{"formula": "distrontium cuprate", "sg": "Immm", "xc": "BEEF-vdW", "DOS within ~0.4 eV of EF [states/eV per atom]": 0.128}
{"formula": "Co2SnGe", "sg": "P21/c", "case": "(001) surface, 5.4 Å film", "xc": "HISS", "calculated band gap Eg [eV]": 0.0}
{"formula": "CuNb2C MAX phase(11-20)", "case": "slab thickness = 7.8 Å", "xc": "hybrid DFT (HSE06)", "remark": "doubtful: it includes the strain energy of another functional's geometry", "surface energy γ [J m-2]": 2.3}
{"formula": "Al2GaCa2", "sg": "C2/m", "case": "V_Al (q = 0) (4-fold site), 30-site supercell, all Δμ = 0 relative to the elemental phases", "xc": "DFT (PBEsol)", "formation energy E_f [eV]": 1.3}
{"formula": "FeNb2(100)", "sg": "I4/mmm", "case": "slab thickness = 7.8 Å", "xc": "vdW-DF-C09", "DOS within ~0.2 eV of EF [states/eV per atom]": 1.334, "spin polarisation near the Fermi level [%]": -7.38, "largest local magnetic moment (spin contribution) [μB]": 2.313}
{"formula": "Mn3Nb2Ta", "sg": "P4/mmm", "case": "H_i (q = 0), 24-site supercell, all Δμ = 0 relative to the elemental phases", "xc": "MS1", "remark": "doubtful: it includes the strain energy of another functional's geometry", "formation energy E_f [eV]": 0.3}
{"formula": "Ni4Pt(110)", "sg": "I4/m", "case": "slab thickness = 4.0 Å", "xc": "DFT (LDA)", "workfunction [eV]": 4.9}
{"formula": "Pt2Nb2S6TeSe", "sg": "Cm", "xc": "r²SCAN+rVV10", "remark": "doubtful: it includes the strain energy of another functional's geometry", "ΔH_mix relative to NbPtS3Se (Pm) and NbPtS3Te (Pm) [meV/atom]": -6.940}